Mg3B5C (P-6m2) | DFT (PBEsol) | net magnetic moment μ 0.0 μB/atom
Nb4Li2O11 (R3c) | hybrid DFT (HSE06) (remark: without LO-TO splitting) | highest optical phonon frequency at Γ 898 1/cm
CuAu-ordered Ga0.5Al0.5N, temperature: 300, grain: 20, mass of: Ga, mass: 27.0 | Boltzmann equation in r2SCAN, with Ga's mass set to 27 | wave-like tunneling fraction of the lattice thermal conductivity at 300 K from the Boltzmann transport equation in r2SCAN with the mass of one element altered 0.03 % | four-phonon scattering fraction for heat-carrying modes at 300 K from the Boltzmann transport equation with r2SCAN and an altered atomic mass for one element 2.1 % | Λ50 at 300 K (phonon BTE, r2SCAN, mass of one element changed) 182.7 nm | a-axis lattice thermal conductivity κ_lat at 300 K with mass substitution on one element (r2SCAN, phonon BTE) 239.83 W/(m·K) | b-direction κph at 300 K from the Peierls–Boltzmann equation at the r²SCAN level, with one element assigned a different atomic mass 239.83 W/(m·K) | lattice thermal conductivity along the c axis at 300 K (BTE, r2SCAN, one element's mass modified) 230.12 W/(m·K)
PbDy2N (P63/mmc), (10-10) surface plane | DFT (r2SCAN) | surface energy σ 1.0 J m-2
Ti6Fe7 (R-3) | DFT (r2SCAN) | average volume per atom 13 Å³ per atom
TcTe2 (C2/m) | vdW-DF3-opt2 | calculated density 7.94 g cm⁻³ | energy relative to the most stable decomposition products 82 meV atom⁻¹ | DOS at the Fermi level 0.34 per eV per atom; vs experiment: TcTe2 (monoclinic): density = 7.89 g/cm³ (single crystal, X-ray density)
Zn2I5Cl (C2), (11-1) surface | DFT (r2SCAN) (remark: may be polar) | surface energy σ 0.2 J m-2
In6Cs3Sb2As4 (Immm), spin-orbit: if heavy | the bands' velocities (r2SCAN, with PBEsol's spin-orbit correction) | ħω_p (r2SCAN, incl. any SOC correction) 3.61 eV
MoW2B3 (Cmcm) | r2SCAN+D4 | average volume per atom 10 Å³ per atom
InTe3 (Im-3m), (310) surface plane | r2SCAN+rVV10 | surface energy σ 0.4 J m-2
Th3PbO8 (P4/nbm), (211) surface plane | DFT (r2SCAN) | surface energy σ 1.0 J m-2
ordered Cs0.5Na0.5VSi2O6 (C2/m), temperature: 300 | Boltzmann equation in the hybrid HSE06 (remark: without scattering by spins) | mean phonon thermal conductivity at 300 K from Boltzmann transport with the HSE06 hybrid functional 10.50 W/(m·K) | lattice contribution to the thermal conductivity at 300 K, minimized over direction (Boltzmann equation, HSE06 hybrid functional) 1.60 W/(m·K) | lattice thermal conductivity anisotropy ratio κ_max/κ_min at 300 K (BTE, HSE06) 9.66